Crystal & Space group & Case & Theory & Remark & Highest zone-center phonon [cm-1] \\
\hline
ordered HfS$_{0.5}$Se$_{1.5}$ & P3m1 & -1% biaxial strain in the (0001) plane & PBE+D3(BJ) & without LO-TO splitting & 307 \\
CsLaS2 & R-3m & +3% biaxial strain in the (0001) plane, other dimensions held & PBEsol & without LO-TO splitting & 223 \\
Pb$_2$Hg$_3$Se$_5$ & I$\bar{4}$m2 & - & PET-MAD-S 1.6 (machine-learned potential) & without LO-TO splitting & 163 \\
SiSn & Pmma & -3.6% biaxial strain in the (100) plane, other dimensions held & vdW-DF-C09 & without LO-TO splitting & 442 \\
Mg$_2$AgCd & Fm$\bar{3}$m & at 8 GPa & PET-OMAD-S (machine-learned potential) & without LO-TO splitting & 271 \\
PbFCl-type BaFI & - & -0.75% uniaxial strain along [110] & r2SCAN & without LO-TO splitting & 249 \\
YAlPb & Cmcm & - & SevenNet-l3i5 (machine-learned potential) & doubtful: it relaxed to a cell whose proportions differ from the given one's by over 8%; without LO-TO splitting & 244 \\
1T-TaSe$_2$ & - & -1% biaxial strain in the (0001) plane & rev-vdW-DF2 & without LO-TO splitting & 266 \\